DFT results

vdW-DF-cx run on VIr3 (P63/mmc) finished: density of states N(E) averaged over approximately EF ± 0.2 eV = 0.409 states/eV per atom
DFT (r2SCAN) run on CuBC4N4 (copper(I) tetracyanoborate) (P-43m), As substitutional on B (As_B), 1-in-4 replacement finished: substitutional energy = 4.22 eV
hybrid DFT (HSE06) run on Hf3Ge2 (P4/mbm), Li substitutional on Hf (Li_Hf) (4-fold site), 1-in-18 replacement finished: density of states N(E) averaged over approximately EF ± 0.4 eV = 0.410 states/eV per atom
PET-OMat-S (machine-learned potential) run on ordered SrPtAl1.5Ga0.5Si (C2) finished: volume = 20.0 Å³/atom
BEEF-vdW run on Mg2Y3Au3Zn(010) surface (Amm2), 13.0 Å slab (remark: doubtful: it includes the strain energy of another functional's geometry) finished: specific surface energy = 1.27 J m⁻²
DFT (r2SCAN) run on SrLaAgSe3 (C2/m), Hf substitutional on La (Hf_La), 1-in-6 replacement finished: calculated largest energy gap near the Fermi level = 1.162 eV, calculated energy gap between occupied and unoccupied states = 0.000 eV
HISS run on TlCdSbBr6(11-20) surface (P312), 14.3 Å slab finished: E_vac − E_CBM = 3.34 eV
TASK run on bcc elemental iron finished: density of states N(E) averaged over approximately EF ± 0.4 eV = 0.733 states/eV per atom, spin polarisation near the Fermi level = -68.84 %, maximum site-projected spin moment = 2.829 μB; vs experiment: ordered moment 2.2 μB (bcc, for Fe, 0 K, neutron diffraction)